Task: estimate the r²SCAN+DMFT at 600 K with a fixed double counting result for D019 Fe3Ge [P63/mmc].
Answer: magnetic-ion character at the poorer band edge in DMFT, set to 0 if gapless or if a wide band determines the gap 0.00 % and mean long-time local moment on iron in dynamical mean-field theory 1.49 μB

Task: estimate the r²SCAN+DMFT at 600 K with a fixed double counting result for TiTaMn2Ge2 [P-62m] (double counting: fixed, bands: r2scan, kelvin: 600).
Answer: magnetic-ion character at the poorer band edge in DMFT, set to 0 if gapless or if a wide band determines the gap 0.00 %